DFT results

Calculations on tetragonal NbNiCo₂ [P4/mmm] with PBEsol+SOC yield a magnetic moment per atom of 0.19 Bohr magnetons per atom.
Calculations on cubic CrGa [Pm3̄m] (+1.6% [111] uniaxial strain) with MS0 yield a magnetic moment per atom of 0.00 Bohr magnetons per atom.
With GGA-PBEsol, we obtain for tetragonal Sc₃CoIn₂ [P4/mmm] (P = 10 GPa) a magnetic moment per atom of 0.00 Bohr magnetons per atom.
Calculations on orthorhombic NiAg [Pmma] (AFM stacking of FM (100) layers) with TM yield a magnetic moment per atom of 0.00 Bohr magnetons per atom.
Calculations on cubic MoTlF₆ [Fm3̄m] with r²SCAN yield a magnetic moment per atom of 0.12 Bohr magnetons per atom.
With GGA-PBEsol, we obtain for orthorhombic Fe₂CoPt₂Ni₃ [Pmmm] (P = 8 GPa) a magnetic moment per atom of 1.28 Bohr magnetons per atom.
Calculations on orthorhombic V₂Al₅Fe [Cmmm] with r²SCAN yield a magnetic moment per atom of 0.63 Bohr magnetons per atom.
Calculations on C14H14NiO16 [P-1] with rVV10 yield a magnetic moment per atom of 0.04 Bohr magnetons per atom.
Calculations on trigonal VSn₂S₅Se [P3m1] with rev-vdW-DF2 yield a magnetic moment per atom of 0.11 Bohr magnetons per atom.
With TM, we obtain for tetragonal UFe₂Ge₂ [I4/mmm] (+1% [001] uniaxial strain) a magnetic moment per atom of 0.00 Bohr magnetons per atom.
Calculations on rhombohedral Ag₂MoBr₆ [R3̄] (ε = +1% along [112̄0], all other strain components zero) with LDA yield a magnetic moment per atom of 0.22 Bohr magnetons per atom.
Calculations on monoclinic FeSbO₄ [C2] with r²SCAN yield a magnetic moment per atom of 0.00 Bohr magnetons per atom.
With vdW-DF-cx, we obtain for orthorhombic Co₃CuAl₄ [Pmmm] a magnetic moment per atom of 0.07 Bohr magnetons per atom.
Calculations on ScPd2Ni [P4/mmm] (spins ferromagnetic) with WC yield a magnetic moment per atom of 0.06 Bohr magnetons per atom.
Calculations on Y2Ni3MnGe4 [P-4m2] with LDA yield a magnetic moment per atom of 0.24 Bohr magnetons per atom.
Calculations on orthorhombic MnFe [Cmmm] ((010) in-plane biaxial strain of -1.2%) with HSE12s (remark: doubtful: the run may have ended in a false, metastable or unconverged electronic or spin state) yield a magnetic moment per atom of 2.69 Bohr magnetons per atom.
Calculations on MnNiSi [P63/mmc] with HISS yield a magnetic moment per atom of 1.36 Bohr magnetons per atom. Experimentally, MnNiSi (Pnma) has a saturation moment per atom of 0.773 μB (300 K, at 20 kOe).
Calculations on monoclinic Co₄PtNi₃ [C2/m] with GGA-PBEsol yield a magnetic moment per atom of 1.16 Bohr magnetons per atom.
With HSE06, we obtain for orthorhombic VO₂ [Cmcm] ((001) in-plane biaxial strain of +1.5%) a magnetic moment per atom of 0.33 Bohr magnetons per atom.
Calculations on B2 MnPd [Pm3̄m] ((001) in-plane biaxial strain of +2.4%, no out-of-plane cell relaxation) with HSE06 (remark: not the ground state) yield a magnetic moment per atom of 2.39 Bohr magnetons per atom.
With HSE06, we obtain for tetragonal Fe₃GaAl₂ [P4/mmm] (remark: doubtful) a magnetic moment per atom of 0.88 Bohr magnetons per atom.
Calculations on tetragonal Fe₄IrNiGe₂ [P4̄m2] with rVV10 yield a magnetic moment per atom of 1.15 Bohr magnetons per atom.
With PBEsol+SOC, we obtain for orthorhombic Na₃PuO₄ [Fmmm] ((001) in-plane biaxial strain of +3.6%) a magnetic moment per atom of 0.33 Bohr magnetons per atom.
Calculations on tetragonal W₂MnPtNi₂ [P4mm] with AM05 yield a magnetic moment per atom of 0.00 Bohr magnetons per atom.
Calculations on rhombohedral CoTiCl₆ [R3̄] (constrained to the MnTiCl₆ lattice) with LDA yield a magnetic moment per atom of 0.38 Bohr magnetons per atom.
With r²SCAN, we obtain for ferberite (FeWO₄) [P2/c] ((001) in-plane biaxial strain of +0.75%) a magnetic moment per atom of 0.67 Bohr magnetons per atom.
With LDA+U, we obtain for orthorhombic MnGeO₃ [Cmcm] (remark: not the ground state) a magnetic moment per atom of 1.00 Bohr magnetons per atom.
Calculations on cubic Mn₂CoMg [F4̄3m] with HSE06 (remark: not the ground state) yield a magnetic moment per atom of 2.31 Bohr magnetons per atom.
With LDA, we obtain for tetragonal MnFe₂Cd [P4/mmm] a magnetic moment per atom of 1.49 Bohr magnetons per atom.
Calculations on rhombohedral SrFeBi₂O₆ [R3] (magnetic configuration: parallel) with AM05 yield a magnetic moment per atom of 0.40 Bohr magnetons per atom.
With GGA-PBEsol, we obtain for MoFe2B4 [Immm] (+2% biaxial strain in the (001) plane, other dimensions held) a magnetic moment per atom of 0.20 Bohr magnetons per atom.
With GGA-PBEsol, we obtain for trigonal Na₂MoF₆ [P3̄1m] ((101̄0) in-plane biaxial strain of +1.5%) a magnetic moment per atom of 0.22 Bohr magnetons per atom.